Calculated properties

* H2O* → OH* + H* on Ru/Si-terminated RuSi(110) (CsCl-type) with 13.4 O per nm² already adsorbed, surface cell area 0.97 nm²: RPBE//rev-vdW-DF2 (remark: the surface itself rearranges; the layer has a lower arrangement that the search missed; the layer rearranges into a higher form than its reference, and a lower one may exist; may include a further rebuilding of the surface) activation barrier relative to the adsorbed reactant 1.16 eV
* amorphous In-Ga-Zn oxide (In:Ga:Zn = 2:1:3), O atom (bonded to 1 In and 2 Ga; 2.74 Å from the defect) at an O vacancy holding one H (charge -1; as H on metal; the missing O was bonded to 1 In and 3 Zn; nearest metals Zn at 2.0 Å, Zn at 2.2 Å, In at 2.2 Å, Zn at 2.4 Å and Zn at 3.2 Å): r2SCAN (remark: not checked against measurements; a learned potential made the glass; it may ionize in a larger cell; metals trap two of the electrons, and in HSE06 such forms are almost never as stable as charge +1; without the cell's charged background, about 0.2 eV higher per unit of positive charge; with the core hole its sign may differ) initial-state O 1s binding energy relative to the average for oxygen in the defect-free film 0.42 eV, O 1s BE shift (initial state only, same atom, defective minus pristine) 0.15 eV
* amorphous In-Zn oxide (In:Zn = 2:1), O atom (bonded to 3 In and 1 Zn; 2.27 Å from the defect) at an O vacancy holding one H (charge -1; as H on metal; the missing O was bonded to 3 In and 1 Zn; nearest metals In at 1.9 Å, In at 2.1 Å, In at 2.6 Å, Zn at 2.7 Å and In at 2.9 Å): HSE06 on r2SCAN geometries (remark: such values missed their lab check; a learned potential made the glass; it may ionize in a larger cell; metals trap two of the electrons, and in HSE06 such forms are almost never as stable as charge +1) ¹⁷O quadrupolar coupling constant C_Q -4.07 MHz
* HfO2(-111) (monoclinic, hydroxylated, 2.3 terminal OH nm⁻² + 2.3 bridging OH nm⁻²), Br atom (in Br3Si; bonded to Si) of reacted SiBr4 (split into Br3Si (on Hf and O) and Br (on Hf)), adsorbed at an areal density of 0.76/nm²: PBEsol ΔSCF on r2SCAN+rVV10 geometries (remark: not checked against measurements; other products may be lower) Br 3d5/2 XPS chemical shift referenced to the Br atom bonded to Si in the free SiBr4 molecule -2.60 eV
* the aqueous cleavage of the Si-O bond of Si(OH)3-OPO(OH)2 (a cluster model of phosphosilicate glass) by water (helped by NH3), 3 further explicit waters, etchant at 1 mol/L, an alternative to the lowest path found, associative path: ωB97M-V/SMD//B3LYP-D4 (remark: this method missed its lab check) Gibbs free energy barrier at 25 °C (largest rise from the reactants or any preceding minimum) 52.3 kJ/mol
* zinc-blende ZnS [#216], Li on the Zn site, Δμi = 0 for all elements, relative to the elemental phases: HSE06 (remark: a lower state may be missing; not checked against measurements) defect formation energy E^f for a mid-gap Fermi level -0.31 eV, equilibrium charge state for a mid-gap Fermi level -1 e, defect formation energy at the valence band maximum (q = -1) 1.38 eV
* a-Al2O3/a-SiO2 interface with a nearby oxygen vacancy, a-SiO2 side of interface 1, d = 1.7 Å: HISS (remark: one site in one model; a metastable level in HSE06; the same calculation in HSE06 missed its lab check) (+2/+1) charge transition level above the VBM of amorphous Al2O3 3.68 eV, (+1/0) charge transition level above the VBM of amorphous Al2O3 3.07 eV
* Y-V co-doped m-Hf0.5Zr0.5O2 (P21/c), 9.38 cat% Y and 9.38 cat% V, zero pressure, one Hf13Zr13Y3V3O64 SQS: HSE06 on r2SCAN+rVV10 geometries (remark: not checked against measurements; the polar phase is strongly distorted) relative energy (polar Pca2_1 phase = 0) -27.6 meV per formula unit